Relaxed structures from a DFT study of the reaction NH2* + MeOH → OMe* + NH3 (surface group's replacement) on GaN(10-10), with one NH2 on each top Ga and one H on each top N

They can include metastable forms, forms that only their symmetry keeps from distorting, and reference structures, such as a clean host or a free molecule. Many lattices were held, and may come from another functional. Learned potentials proposed many of the starting structures, and made any amorphous part.

A slab (1 C, 48 Ga, 40 H, 60 N and 1 O atoms), relaxed in r2SCAN+rVV10 with the first 72 atoms held:
150
Lattice="10.8451 0 0 -4.9375 9.0948 0 0 0 30" pbc="T T F"
H 2.153 0.94 6
H 4.947 2.454 6.001
H 7.739 3.969 6
H -0.313 5.485 6.001
H 2.476 7.002 6
H 5.27 8.517 6.001
H 4.32 0.944 6.148
H 7.113 2.458 6.148
H -0.94 3.975 6.149
H 1.854 5.49 6.149
H 4.644 7.007 6.148
H -3.407 8.523 6.148
N 1.445 0.383 6.471
N 4.237 1.899 6.471
N 7.03 3.414 6.471
N -1.023 4.93 6.472
N 1.769 6.446 6.472
N 4.561 7.962 6.471
H 8.385 1.216 7.479
H 0.332 2.733 7.479
H 3.125 4.248 7.479
H 5.918 5.764 7.479
H -2.136 7.279 7.479
H 0.656 8.796 7.479
Ga 1.394 0.711 8.309
Ga 4.186 2.227 8.309
Ga 6.978 3.742 8.309
Ga -1.074 5.258 8.31
Ga 1.718 6.775 8.31
Ga 4.51 8.29 8.309
N 8.537 0.934 8.448
N 0.484 2.45 8.448
N 3.276 3.966 8.448
N 6.068 5.481 8.448
N -1.985 6.997 8.448
N 0.807 8.513 8.448
Ga 6.809 0.778 9.312
N 3.084 0.95 9.274
Ga -1.244 2.294 9.312
N 5.876 2.466 9.274
Ga 1.548 3.81 9.312
N 8.668 3.982 9.274
Ga 4.341 5.326 9.312
N 0.615 5.498 9.275
Ga -3.712 6.842 9.312
N 3.407 7.013 9.274
Ga -0.92 8.357 9.312
N 6.199 8.529 9.274
N 7.122 0.198 11.128
Ga 2.79 1.514 11.105
N -0.93 1.714 11.127
Ga 5.582 3.03 11.106
N 1.862 3.23 11.127
Ga 8.374 4.546 11.106
N 4.654 4.746 11.127
Ga 0.321 6.062 11.106
N -3.399 6.261 11.127
Ga 3.113 7.577 11.106
N -0.607 7.777 11.128
Ga 5.905 9.093 11.105
Ga 5.421 0.001 12.048
N 1.697 0.198 12.031
Ga 8.213 1.517 12.047
N 4.49 1.714 12.031
Ga 0.16 3.033 12.048
N 7.282 3.229 12.032
Ga 2.952 4.549 12.048
N -0.771 4.745 12.031
Ga 5.744 6.064 12.048
N 2.021 6.261 12.031
Ga -2.309 7.58 12.048
N 4.813 7.777 12.031
Ga 1.395 0.76 13.867
N 8.517 0.956 13.883
Ga 4.184 2.276 13.868
N 0.462 2.471 13.882
Ga 6.979 3.788 13.866
N 3.253 3.987 13.878
Ga -1.073 5.304 13.866
N 6.048 5.503 13.877
Ga 1.715 6.824 13.865
N -2.004 7.018 13.878
Ga 4.51 8.337 13.866
N 0.786 8.536 13.88
Ga 6.817 0.755 14.807
N 3.092 0.959 14.799
Ga 9.611 2.27 14.813
N 5.889 2.47 14.79
Ga 1.555 3.787 14.81
N 8.681 3.983 14.789
Ga 4.346 5.305 14.801
N 0.627 5.504 14.79
Ga 7.139 6.823 14.8
N 3.414 7.021 14.79
Ga -0.916 8.339 14.804
N -4.635 8.539 14.792
Ga 10.837 0.011 16.618
N 7.11 0.202 16.645
Ga 2.777 1.538 16.625
Ga 5.573 3.047 16.609
N 1.847 3.23 16.64
Ga -2.478 4.568 16.606
N 4.645 4.738 16.625
Ga 0.311 6.086 16.609
N 7.44 6.26 16.625
Ga 3.097 7.597 16.611
N -0.617 7.782 16.633
N 9.909 1.711 16.655
N 1.714 0.173 17.503
N 4.504 1.698 17.5
N 7.299 3.211 17.497
N -0.761 4.735 17.486
N 2.035 6.237 17.496
N 4.825 7.737 17.466
Ga 8.221 1.485 17.601
Ga 0.163 3.018 17.615
Ga 2.969 4.506 17.607
Ga 5.755 6.017 17.582
Ga -2.301 7.537 17.599
Ga 0.477 9.067 17.604
H 4.312 2.092 18.432
H 7.124 3.587 18.436
H -0.947 5.12 18.421
H 1.869 6.589 18.444
H 4.707 8.021 18.44
H 1.514 0.435 18.473
N 3.304 3.848 19.344
N 6.085 5.43 19.347
N -1.961 6.865 19.334
N 8.443 0.9 19.409
N 0.492 2.652 19.43
N 0.792 8.471 19.375
H 7.668 0.27 19.636
H 2.459 3.341 19.634
H 5.418 4.711 19.62
H -2.728 6.244 19.601
H 0.161 7.701 19.599
H 0.26 1.71 19.735
H 9.845 0.159 19.899
H 3.432 4.587 20.029
H 5.979 6.192 20.013
H -1.934 7.593 20.043
H 5.536 0.094 20.069
H 8.382 1.684 20.055
H 0.016 3.296 20.055
O 5.799 8.795 20.096
C 5.956 8.688 21.499
H -3.986 8.103 21.698
H 0.169 0.577 21.975
H 5.105 8.178 21.968

A slab (1 C, 48 Ga, 40 H, 60 N and 1 O atoms), relaxed in r2SCAN+rVV10 with the first 72 atoms held:
150
Lattice="10.8451 0 0 -4.9375 9.0948 0 0 0 30" pbc="T T F"
H 2.153 0.94 6
H 4.947 2.454 6.001
H 7.739 3.969 6
H -0.313 5.485 6.001
H 2.476 7.002 6
H 5.27 8.517 6.001
H 4.32 0.944 6.148
H 7.113 2.458 6.148
H -0.94 3.975 6.149
H 1.854 5.49 6.149
H 4.644 7.007 6.148
H -3.407 8.523 6.148
N 1.445 0.383 6.471
N 4.237 1.899 6.471
N 7.03 3.414 6.471
N -1.023 4.93 6.472
N 1.769 6.446 6.472
N 4.561 7.962 6.471
H 8.385 1.216 7.479
H 0.332 2.733 7.479
H 3.125 4.248 7.479
H 5.918 5.764 7.479
H -2.136 7.279 7.479
H 0.656 8.796 7.479
Ga 1.394 0.711 8.309
Ga 4.186 2.227 8.309
Ga 6.978 3.742 8.309
Ga -1.074 5.258 8.31
Ga 1.718 6.775 8.31
Ga 4.51 8.29 8.309
N 8.537 0.934 8.448
N 0.484 2.45 8.448
N 3.276 3.966 8.448
N 6.068 5.481 8.448
N -1.985 6.997 8.448
N 0.807 8.513 8.448
Ga 6.809 0.778 9.312
N 3.084 0.95 9.274
Ga -1.244 2.294 9.312
N 5.876 2.466 9.274
Ga 1.548 3.81 9.312
N 8.668 3.982 9.274
Ga 4.341 5.326 9.312
N 0.615 5.498 9.275
Ga -3.712 6.842 9.312
N 3.407 7.013 9.274
Ga -0.92 8.357 9.312
N 6.199 8.529 9.274
N 7.122 0.198 11.128
Ga 2.79 1.514 11.105
N -0.93 1.714 11.127
Ga 5.582 3.03 11.106
N 1.862 3.23 11.127
Ga 8.374 4.546 11.106
N 4.654 4.746 11.127
Ga 0.321 6.062 11.106
N -3.399 6.261 11.127
Ga 3.113 7.577 11.106
N -0.607 7.777 11.128
Ga 5.905 9.093 11.105
Ga 5.421 0.001 12.048
N 1.697 0.198 12.031
Ga 8.213 1.517 12.047
N 4.49 1.714 12.031
Ga 0.16 3.033 12.048
N 7.282 3.229 12.032
Ga 2.952 4.549 12.048
N -0.771 4.745 12.031
Ga 5.744 6.064 12.048
N 2.021 6.261 12.031
Ga -2.309 7.58 12.048
N 4.813 7.777 12.031
Ga 1.397 0.758 13.867
N 8.516 0.955 13.878
Ga 4.186 2.277 13.869
N 0.466 2.47 13.876
Ga 6.976 3.789 13.868
N 3.257 3.989 13.879
Ga -1.076 5.305 13.865
N 6.045 5.501 13.882
Ga 1.718 6.824 13.866
N -2.009 7.017 13.879
Ga 4.512 8.336 13.865
N 0.785 8.536 13.881
Ga 6.815 0.76 14.804
N 3.095 0.961 14.797
Ga -1.234 2.274 14.796
N 5.886 2.476 14.803
Ga 1.556 3.788 14.8
N 8.677 3.987 14.796
Ga 4.347 5.302 14.812
N 0.625 5.501 14.784
Ga 7.138 6.817 14.807
N 3.421 7.019 14.788
Ga -0.919 8.338 14.802
N -4.632 8.534 14.793
Ga -0.008 0.018 16.614
N 7.117 0.207 16.636
Ga 2.787 1.537 16.623
N -0.93 1.718 16.624
Ga 5.57 3.043 16.631
N 1.856 3.233 16.631
Ga 8.365 4.562 16.619
N 4.639 4.739 16.649
Ga 0.307 6.087 16.601
N 7.429 6.254 16.64
Ga 3.108 7.606 16.608
N -0.63 7.774 16.626
N 1.714 0.178 17.5
N 4.51 1.678 17.508
N 7.3 3.201 17.528
N -0.753 4.726 17.495
N 2.029 6.258 17.472
N 4.829 7.759 17.497
Ga 8.228 1.492 17.565
Ga 0.173 3.005 17.595
Ga 2.937 4.538 17.593
Ga 5.746 6.031 17.606
Ga -2.308 7.545 17.599
Ga 0.495 9.037 17.605
H 1.536 0.549 18.441
H -0.927 5.104 18.434
H 1.834 6.661 18.402
H 4.616 8.125 18.433
H 4.391 1.972 18.483
H 7.102 3.59 18.46
O 8.729 0.824 19.212
N 0.504 2.34 19.337
N -2.018 6.876 19.344
N 0.823 8.305 19.304
N 3.125 4.017 19.406
N 6.018 5.35 19.354
H -0.236 1.666 19.532
H 2.454 3.268 19.592
H 5.196 4.801 19.611
H -2.721 6.181 19.587
H 0.039 7.721 19.591
H 2.876 4.777 20.035
H 0.92 9.038 20.002
H 0.424 3.049 20.061
H 6.096 6.077 20.061
H -2.04 7.579 20.077
H 8.249 2.488 20.392
C 8.386 1.395 20.452
H 4.453 2.91 20.48
N 5.214 2.279 20.753
H 7.466 0.962 20.857
H 6.028 2.871 20.887
H 9.192 1.211 21.175
H 4.984 1.892 21.662

A slab (1 C, 48 Ga, 40 H, 60 N and 1 O atoms), relaxed in r2SCAN+rVV10 with the first 72 atoms held:
150
Lattice="10.8451 0 0 -4.9375 9.0948 0 0 0 30" pbc="T T F"
H 2.153 0.94 6
H 4.947 2.454 6.001
H 7.739 3.969 6
H -0.313 5.485 6.001
H 2.476 7.003 6
H 5.271 8.517 6.001
H 4.32 0.944 6.148
H 7.113 2.458 6.148
H -0.94 3.975 6.149
H 1.854 5.49 6.149
H 4.644 7.007 6.148
H -3.407 8.523 6.148
N 1.445 0.383 6.471
N 4.237 1.899 6.471
N 7.03 3.414 6.471
N -1.023 4.93 6.472
N 1.769 6.446 6.472
N 4.561 7.962 6.471
H 8.385 1.216 7.479
H 0.332 2.733 7.479
H 3.125 4.248 7.479
H 5.918 5.764 7.479
H -2.135 7.279 7.479
H 0.656 8.796 7.479
Ga 1.394 0.711 8.309
Ga 4.186 2.227 8.309
Ga 6.979 3.743 8.309
Ga -1.074 5.258 8.309
Ga 1.718 6.775 8.31
Ga 4.51 8.29 8.309
N 8.537 0.934 8.448
N 0.484 2.45 8.448
N 3.276 3.966 8.448
N 6.068 5.481 8.448
N -1.985 6.997 8.448
N 0.807 8.513 8.448
Ga 6.809 0.778 9.312
N 3.084 0.95 9.274
Ga -1.244 2.294 9.312
N 5.876 2.466 9.274
Ga 1.548 3.81 9.312
N 8.668 3.982 9.274
Ga 4.341 5.326 9.312
N 0.615 5.498 9.275
Ga -3.712 6.841 9.312
N 3.407 7.013 9.274
Ga -0.92 8.357 9.312
N 6.199 8.529 9.274
N 7.122 0.198 11.127
Ga 2.79 1.514 11.105
N -0.93 1.714 11.127
Ga 5.582 3.03 11.106
N 1.862 3.23 11.127
Ga 8.374 4.546 11.106
N 4.654 4.745 11.127
Ga 0.321 6.062 11.106
N -3.399 6.261 11.127
Ga 3.113 7.577 11.106
N -0.607 7.777 11.128
Ga 5.905 9.093 11.105
Ga 5.421 0.001 12.048
N 1.697 0.198 12.031
Ga 8.213 1.517 12.047
N 4.489 1.714 12.031
Ga 0.16 3.033 12.048
N 7.282 3.229 12.032
Ga 2.952 4.549 12.048
N -0.771 4.745 12.031
Ga 5.745 6.064 12.048
N 2.021 6.261 12.031
Ga -2.309 7.58 12.048
N 4.813 7.777 12.031
Ga 1.397 0.757 13.866
N 8.518 0.956 13.878
Ga 4.184 2.276 13.867
N 0.467 2.471 13.878
Ga 6.978 3.79 13.867
N 3.255 3.988 13.881
Ga -1.074 5.307 13.866
N 6.049 5.504 13.881
Ga 1.715 6.822 13.866
N -2.005 7.02 13.881
Ga 4.511 8.335 13.865
N 0.785 8.534 13.878
Ga 6.815 0.759 14.795
N 3.095 0.957 14.795
Ga -1.235 2.278 14.798
N 5.885 2.473 14.793
Ga 1.555 3.788 14.808
N -2.167 3.99 14.792
Ga 4.351 5.301 14.808
N 0.625 5.503 14.793
Ga 7.142 6.818 14.812
N 3.418 7.016 14.788
Ga -0.913 8.337 14.809
N 6.212 8.533 14.788
Ga -0.002 0.024 16.604
N 7.111 0.198 16.623
Ga 2.784 1.536 16.618
N -0.926 1.723 16.626
Ga 5.577 3.045 16.619
N 1.858 3.234 16.64
Ga -2.478 4.565 16.616
N 4.656 4.744 16.643
Ga 0.307 6.075 16.616
N 7.442 6.261 16.645
Ga 3.094 7.595 16.603
N -0.61 7.777 16.638
N 1.713 0.176 17.492
N 4.509 1.687 17.504
N 7.301 3.2 17.484
N -0.761 4.72 17.506
N 2.035 6.233 17.493
N 4.821 7.761 17.473
Ga 8.235 1.476 17.557
Ga 0.179 3.006 17.608
Ga 2.975 4.513 17.605
Ga 5.758 6.044 17.607
Ga -2.291 7.548 17.615
Ga 0.498 9.056 17.603
H 1.485 0.512 18.435
H 4.286 2.039 18.443
H -0.954 5.115 18.437
H 1.872 6.612 18.433
H 4.65 8.096 18.424
H 7.172 3.451 18.473
N 0.485 2.332 19.349
N 0.906 8.441 19.345
N 8.457 1.042 19.394
N 3.285 3.86 19.353
N 6.045 5.773 19.441
N -1.948 6.918 19.359
H 1.441 2.522 19.644
H 0.234 7.739 19.65
H 7.982 0.18 19.654
H 9.436 0.994 19.67
H 4.191 4.179 19.692
H -2.834 6.52 19.693
H 6.281 4.841 19.776
H 2.608 4.199 20.032
H 5.313 6.141 20.038
H -1.736 7.676 20.003
H 5.829 0.078 20.052
H -0.118 2.735 20.061
H 7.682 2.325 20.159
O 7.227 3.165 20.496
H -1.882 4.321 20.724
C 8.168 3.841 21.315
H 7.648 4.631 21.862
H 8.625 3.159 22.043

A slab (1 C, 48 Ga, 40 H, 60 N and 1 O atoms), relaxed in r2SCAN+rVV10 with the first 72 atoms held:
150
Lattice="10.8451 0 0 -4.9375 9.0948 0 0 0 30" pbc="T T F"
H 2.153 0.94 6
H 4.947 2.454 6.001
H 7.739 3.969 6
H -0.313 5.485 6.001
H 2.476 7.003 6
H 5.271 8.517 6.001
H 4.32 0.944 6.148
H 7.113 2.458 6.148
H -0.94 3.975 6.149
H 1.854 5.49 6.149
H 4.644 7.007 6.148
H -3.407 8.523 6.148
N 1.445 0.383 6.471
N 4.237 1.899 6.471
N 7.03 3.414 6.471
N -1.023 4.93 6.472
N 1.769 6.446 6.472
N 4.561 7.962 6.471
H 8.385 1.216 7.479
H 0.332 2.733 7.479
H 3.125 4.248 7.479
H 5.918 5.764 7.479
H -2.135 7.279 7.479
H 0.656 8.796 7.479
Ga 1.394 0.711 8.309
Ga 4.186 2.227 8.309
Ga 6.979 3.743 8.309
Ga -1.074 5.258 8.309
Ga 1.718 6.775 8.31
Ga 4.51 8.29 8.309
N 8.537 0.934 8.448
N 0.484 2.45 8.448
N 3.276 3.966 8.448
N 6.068 5.481 8.448
N -1.985 6.997 8.448
N 0.807 8.513 8.448
Ga 6.809 0.778 9.312
N 3.084 0.95 9.274
Ga -1.244 2.294 9.312
N 5.876 2.466 9.274
Ga 1.548 3.81 9.312
N 8.668 3.982 9.274
Ga 4.341 5.326 9.312
N 0.615 5.498 9.275
Ga -3.712 6.841 9.312
N 3.407 7.013 9.274
Ga -0.92 8.357 9.312
N 6.199 8.529 9.274
N 7.122 0.198 11.127
Ga 2.79 1.514 11.105
N -0.93 1.714 11.127
Ga 5.582 3.03 11.106
N 1.862 3.23 11.127
Ga 8.374 4.546 11.106
N 4.654 4.745 11.127
Ga 0.321 6.062 11.106
N -3.399 6.261 11.127
Ga 3.113 7.577 11.106
N -0.607 7.777 11.128
Ga 5.905 9.093 11.105
Ga 5.421 0.001 12.048
N 1.697 0.198 12.031
Ga 8.213 1.517 12.047
N 4.489 1.714 12.031
Ga 0.16 3.033 12.048
N 7.282 3.229 12.032
Ga 2.952 4.549 12.048
N -0.771 4.745 12.031
Ga 5.745 6.064 12.048
N 2.021 6.261 12.031
Ga -2.309 7.58 12.048
N 4.813 7.777 12.031
Ga 1.397 0.759 13.867
N 8.518 0.956 13.878
Ga 4.183 2.276 13.867
N 0.466 2.472 13.878
Ga 6.978 3.791 13.867
N 3.255 3.989 13.882
Ga -1.073 5.308 13.865
N 6.047 5.503 13.882
Ga 1.717 6.822 13.866
N -2.006 7.02 13.881
Ga 4.511 8.336 13.865
N 0.786 8.534 13.878
Ga 6.815 0.76 14.797
N 3.094 0.959 14.798
Ga -1.235 2.277 14.799
N 5.884 2.472 14.788
Ga 1.555 3.789 14.808
N -2.165 3.991 14.79
Ga 4.35 5.301 14.814
N 0.625 5.504 14.792
Ga 7.141 6.82 14.809
N 3.42 7.017 14.788
Ga -0.914 8.339 14.807
N -4.633 8.535 14.79
Ga -0.003 0.024 16.608
N 7.112 0.198 16.626
Ga 2.788 1.54 16.624
N -0.93 1.721 16.629
Ga 5.574 3.042 16.613
N 1.855 3.232 16.638
Ga -2.476 4.567 16.612
N 4.651 4.741 16.65
Ga 0.309 6.081 16.614
N 7.439 6.262 16.644
Ga 3.097 7.596 16.604
N -0.614 7.78 16.637
N 1.714 0.176 17.499
N 4.508 1.692 17.505
N 7.305 3.202 17.466
N -0.758 4.72 17.502
N 2.033 6.24 17.487
N 4.828 7.759 17.479
Ga 8.232 1.476 17.565
Ga 0.178 3.003 17.604
Ga 2.964 4.513 17.616
Ga 5.75 6.033 17.609
Ga -2.296 7.549 17.602
Ga 0.495 9.063 17.603
H 1.483 0.518 18.439
H 7.116 3.451 18.441
H -0.937 5.109 18.436
H 1.874 6.609 18.431
H 4.643 8.078 18.432
H 4.327 2.053 18.45
N 0.474 2.326 19.348
N -1.947 6.896 19.346
N 0.877 8.447 19.348
N 8.42 1.041 19.408
N 3.238 3.906 19.382
N 5.81 5.637 19.44
H 7.986 0.147 19.632
H 1.43 2.516 19.645
H 0.203 7.743 19.642
H 9.391 1.037 19.714
H 4.062 4.406 19.726
H -2.739 6.332 19.65
H 6.247 4.785 19.782
H 5.772 0.102 20.034
H 2.477 4.21 19.986
H -1.851 7.631 20.041
H 7.282 2.104 20.08
H -0.128 2.743 20.054
H 6.017 6.399 20.073
O 6.471 2.695 20.203
C 6.003 2.621 21.538
H 4.944 2.891 21.544
H 6.106 1.606 21.944
H 6.546 3.308 22.201

A slab (1 C, 48 Ga, 40 H, 60 N and 1 O atoms), relaxed in r2SCAN+rVV10 with the first 72 atoms held:
150
Lattice="10.8451 0 0 -4.9375 9.0948 0 0 0 30" pbc="T T F"
H 2.153 0.94 6
H 4.947 2.454 6.001
H 7.739 3.969 6
H -0.313 5.485 6.001
H 2.476 7.003 6
H 5.271 8.517 6.001
H 4.32 0.944 6.148
H 7.113 2.458 6.148
H -0.94 3.975 6.149
H 1.854 5.49 6.149
H 4.644 7.007 6.148
H -3.407 8.523 6.148
N 1.445 0.383 6.471
N 4.237 1.899 6.471
N 7.03 3.414 6.471
N -1.023 4.93 6.472
N 1.769 6.446 6.472
N 4.561 7.962 6.471
H 8.385 1.216 7.479
H 0.332 2.733 7.479
H 3.125 4.248 7.479
H 5.918 5.764 7.479
H -2.135 7.279 7.479
H 0.656 8.796 7.479
Ga 1.394 0.711 8.309
Ga 4.186 2.227 8.309
Ga 6.979 3.743 8.309
Ga -1.074 5.258 8.309
Ga 1.718 6.775 8.31
Ga 4.51 8.29 8.309
N 8.537 0.934 8.448
N 0.484 2.45 8.448
N 3.276 3.966 8.448
N 6.068 5.481 8.448
N -1.985 6.997 8.448
N 0.807 8.513 8.448
Ga 6.809 0.778 9.312
N 3.084 0.95 9.274
Ga -1.244 2.294 9.312
N 5.876 2.466 9.274
Ga 1.548 3.81 9.312
N 8.668 3.982 9.274
Ga 4.341 5.326 9.312
N 0.615 5.498 9.275
Ga -3.712 6.841 9.312
N 3.407 7.013 9.274
Ga -0.92 8.357 9.312
N 6.199 8.529 9.274
N 7.122 0.198 11.127
Ga 2.79 1.514 11.105
N -0.93 1.714 11.127
Ga 5.582 3.03 11.106
N 1.862 3.23 11.127
Ga 8.374 4.546 11.106
N 4.654 4.745 11.127
Ga 0.321 6.062 11.106
N -3.399 6.261 11.127
Ga 3.113 7.577 11.106
N -0.607 7.777 11.128
Ga 5.905 9.093 11.105
Ga 5.421 0.001 12.048
N 1.697 0.198 12.031
Ga 8.213 1.517 12.047
N 4.489 1.714 12.031
Ga 0.16 3.033 12.048
N 7.282 3.229 12.032
Ga 2.952 4.549 12.048
N -0.771 4.745 12.031
Ga 5.745 6.064 12.048
N 2.021 6.261 12.031
Ga -2.309 7.58 12.048
N 4.813 7.777 12.031
Ga 1.396 0.757 13.865
N 8.518 0.956 13.878
Ga 4.184 2.277 13.867
N 0.466 2.472 13.878
Ga 6.978 3.791 13.866
N 3.254 3.989 13.881
Ga -1.074 5.307 13.866
N 6.048 5.504 13.881
Ga 1.715 6.822 13.866
N -2.005 7.02 13.882
Ga 4.51 8.336 13.865
N 0.785 8.534 13.878
Ga 6.814 0.76 14.795
N 3.094 0.958 14.794
Ga -1.236 2.278 14.798
N 5.884 2.474 14.793
Ga 1.554 3.789 14.809
N -2.167 3.99 14.792
Ga 4.35 5.303 14.808
N 0.625 5.504 14.794
Ga 7.142 6.818 14.812
N 3.417 7.017 14.788
Ga -0.914 8.338 14.809
N 6.211 8.533 14.788
Ga -0.003 0.024 16.604
N 7.11 0.198 16.623
Ga 2.783 1.536 16.617
N -0.927 1.722 16.626
Ga 5.576 3.048 16.618
N 1.857 3.234 16.64
Ga -2.479 4.565 16.616
N 4.654 4.746 16.643
Ga 0.306 6.078 16.617
N 7.442 6.261 16.646
Ga 3.093 7.596 16.603
N -0.611 7.779 16.639
N 1.712 0.176 17.491
N 4.507 1.69 17.502
N 7.301 3.2 17.483
N -0.762 4.721 17.506
N 2.034 6.234 17.495
N 4.821 7.761 17.473
Ga 8.233 1.474 17.557
Ga 0.176 3.006 17.607
Ga 2.973 4.514 17.605
Ga 5.757 6.045 17.608
Ga -2.292 7.549 17.615
Ga 0.494 9.061 17.603
H 1.485 0.514 18.433
H 4.284 2.044 18.441
H -0.954 5.113 18.438
H 1.873 6.612 18.435
H 4.649 8.096 18.424
H 7.175 3.453 18.473
N 0.491 2.322 19.342
N 0.899 8.455 19.348
N 8.462 1.038 19.392
N 3.293 3.857 19.35
N 6.043 5.774 19.442
N -1.948 6.922 19.36
H 1.447 2.511 19.638
H 7.976 0.183 19.655
H 9.441 0.978 19.665
H 4.189 4.196 19.695
H -2.831 6.52 19.694
H 0.232 7.75 19.654
H 6.289 4.846 19.781
H 5.813 0.097 20.049
H 2.604 4.17 20.03
H 5.31 6.141 20.04
H -1.742 7.683 20.003
H -0.113 2.711 20.062
H 7.715 2.337 20.165
O 7.266 3.183 20.497
H -1.833 4.322 20.723
C 8.205 3.862 21.314
H 7.689 4.669 21.839
H 8.647 3.19 22.061

A slab (1 C, 48 Ga, 40 H, 60 N and 1 O atoms), relaxed in r2SCAN+rVV10 with the first 72 atoms held:
150
Lattice="10.8451 0 0 -4.9375 9.0948 0 0 0 30" pbc="T T F"
H 2.153 0.94 6
H 4.947 2.454 6.001
H 7.739 3.969 6
H -0.313 5.485 6.001
H 2.476 7.002 6
H 5.27 8.517 6.001
H 4.32 0.944 6.148
H 7.113 2.458 6.148
H -0.94 3.975 6.149
H 1.854 5.49 6.149
H 4.644 7.007 6.148
H -3.407 8.523 6.148
N 1.445 0.383 6.471
N 4.237 1.899 6.471
N 7.03 3.414 6.471
N -1.023 4.93 6.472
N 1.769 6.446 6.472
N 4.561 7.962 6.471
H 8.385 1.216 7.479
H 0.332 2.733 7.479
H 3.125 4.248 7.479
H 5.918 5.764 7.479
H -2.136 7.279 7.479
H 0.656 8.796 7.479
Ga 1.394 0.711 8.309
Ga 4.186 2.227 8.309
Ga 6.978 3.742 8.309
Ga -1.074 5.258 8.31
Ga 1.718 6.775 8.31
Ga 4.51 8.29 8.309
N 8.537 0.934 8.448
N 0.484 2.45 8.448
N 3.276 3.966 8.448
N 6.068 5.481 8.448
N -1.985 6.997 8.448
N 0.807 8.513 8.448
Ga 6.809 0.778 9.312
N 3.084 0.95 9.274
Ga -1.244 2.294 9.312
N 5.876 2.466 9.274
Ga 1.548 3.81 9.312
N 8.668 3.982 9.274
Ga 4.341 5.326 9.312
N 0.615 5.498 9.275
Ga -3.712 6.842 9.312
N 3.407 7.013 9.274
Ga -0.92 8.357 9.312
N 6.199 8.529 9.274
N 7.122 0.198 11.128
Ga 2.79 1.514 11.105
N -0.93 1.714 11.127
Ga 5.582 3.03 11.106
N 1.862 3.23 11.127
Ga 8.374 4.546 11.106
N 4.654 4.746 11.127
Ga 0.321 6.062 11.106
N -3.399 6.261 11.127
Ga 3.113 7.577 11.106
N -0.607 7.777 11.128
Ga 5.905 9.093 11.105
Ga 5.421 0.001 12.048
N 1.697 0.198 12.031
Ga 8.213 1.517 12.047
N 4.49 1.714 12.031
Ga 0.16 3.033 12.048
N 7.282 3.229 12.032
Ga 2.952 4.549 12.048
N -0.771 4.745 12.031
Ga 5.744 6.064 12.048
N 2.021 6.261 12.031
Ga -2.309 7.58 12.048
N 4.813 7.777 12.031
Ga 1.396 0.758 13.865
N 8.52 0.957 13.881
Ga 4.184 2.277 13.866
N 0.465 2.471 13.88
Ga 6.979 3.79 13.865
N 3.254 3.988 13.882
Ga -1.073 5.305 13.867
N 6.049 5.504 13.88
Ga 1.716 6.822 13.865
N -2.005 7.019 13.882
Ga 4.51 8.336 13.866
N 0.787 8.534 13.878
Ga 6.815 0.76 14.797
N 3.093 0.957 14.793
Ga -1.234 2.277 14.805
N 5.886 2.473 14.787
Ga 1.555 3.786 14.812
N 8.678 3.988 14.793
Ga 4.351 5.303 14.808
N 0.628 5.502 14.791
Ga 7.141 6.818 14.81
N 3.418 7.017 14.787
Ga -0.912 8.338 14.807
N -4.633 8.535 14.791
Ga -0.006 0.022 16.604
N 7.113 0.199 16.626
Ga 2.793 1.542 16.616
N -0.924 1.722 16.643
Ga 5.574 3.046 16.612
N 1.852 3.228 16.646
Ga 8.363 4.567 16.616
N 4.657 4.747 16.638
Ga 0.315 6.078 16.613
N 7.438 6.263 16.645
Ga 3.091 7.593 16.603
N -0.604 7.779 16.635
N 1.717 0.175 17.488
N 4.514 1.685 17.497
N 7.299 3.203 17.481
N -0.767 4.735 17.491
N 2.042 6.227 17.495
N 4.818 7.763 17.473
Ga 8.229 1.479 17.567
Ga 0.171 3.029 17.613
Ga 2.98 4.502 17.615
Ga 5.754 6.044 17.608
Ga -2.28 7.535 17.605
Ga 0.495 9.063 17.606
H 4.281 2.099 18.417
H -0.951 5.118 18.43
H 1.875 6.596 18.437
H 4.643 8.09 18.425
H 1.555 0.461 18.454
H 7.119 3.448 18.463
N 3.337 3.758 19.303
N 0.899 8.42 19.341
N 8.385 1.021 19.407
N 6.027 5.817 19.449
N -1.955 6.927 19.355
N 0.406 2.78 19.462
H 7.931 0.137 19.63
H 0.251 7.687 19.621
H -2.838 6.547 19.71
H 9.336 1.022 19.759
H 0.797 1.928 19.843
H 2.474 3.645 19.832
H 6.319 4.908 19.801
H 4 4.295 19.851
H -0.395 3.036 20.03
H 5.262 6.146 20.027
H -1.695 7.672 19.996
H 5.79 0.035 20.066
H 7.533 2.274 20.162
O 7.015 3.087 20.467
H 5.198 2.156 20.938
C 6.044 2.678 21.411
H 5.646 3.569 21.904
H 6.48 2.03 22.182
